Compound; System; Functional; Remark; Core-level C 1s binding energy (from the vacuum level of the adsorbate-free surface, calibrated to one measured line) [eV]
hydroxylated monoclinic HfO2(001), with 7.6 bridging OH per nm²; "C atom (in C3H9Si; bonded to 3 H and Si; one of 3 alike) of the adsorbed product of the step O-H* + SiMe3(NMe2) → O-SiMe3* + HNMe2, coverage 0.95 per nm²"; PBEsol ΔSCF on r2SCAN+rVV10 geometries; "its lab check passed, but had no case like this; the product may have lower forms"; 288.99
clean amorphous InGaZnO4; "C atom (bonded to 3 H and N; one of 6 alike) of intact adsorbed SiH(NMe2)3, coverage 0.86 × 10¹⁴ cm⁻²"; r2SCAN ΔSCF on r2SCAN+rVV10 geometries; "its lab check passed, but had no case like this; one small patch, and a learned potential made the glass; at best metastable, as a reacted form is lower; a bond of the surface opens"; 291.40
amorphous SiO2 after drying, with 1.4 free OH/nm² and exposed, strained Si centers; "C atom (bonded to H, N and C; one of 2 alike) of intact adsorbed pyridine, coverage 0.69 × 10¹⁴ cm⁻²"; PBEsol ΔSCF on r2SCAN+rVV10 geometries; "its lab check passed, but had no case like this; one small patch, and a learned potential made the glass; the surface is metastable, as it has a lower form; less sure, as electrons probably drifted into a level that the hole pulls down"; 292.66
bare alpha-Al2O3 (0001); "C atom (bonded to H and 2 C; one of 4 alike) of intact adsorbed benzotriazole, coverage 0.73 × 10¹⁴ cm⁻²"; HSE06 ΔSCF on r2SCAN+rVV10 geometries; "its lab check passed, but had no case like this; less sure, as electrons probably drifted into a level that the hole pulls down"; 290.30